Computed values

- Mg(NO3)3 in Cc: r2SCAN meta-GGA C46 -6.5 GPa
- K2ZnZr2F12·6H2O in P21/c, #14: r2SCAN meta-GGA E_form -2.3 eV/atom
- barium iron oxide Ba3Fe2O6 in I4/mmm, #139: r2SCAN+U CBM effective mass 1.20 m0
- FeRuIr6 in P4/mmm: r2SCAN meta-GGA magnitude of the spin contribution to the iron magnetic moment in the presence of SOC 3.28 μB